At the DFT (r2SCAN) level, ZrCo₂Pt in P4/mmm shows a Co–Co nearest-neighbor distance of 2.72 Å and a Zr–Pt nearest-neighbor distance of 2.72 Å.
At the r2SCAN+rVV10 level, C₆H₈Cl₂N₂O₂Zn in Pc shows a H–C nearest-neighbor distance of 1.08 Å, a C–O nearest-neighbor distance of 1.25 Å, a N–C nearest-neighbor distance of 1.33 Å, a Zn–O nearest-neighbor distance of 1.98 Å and a Zn–Cl nearest-neighbor distance of 2.22 Å.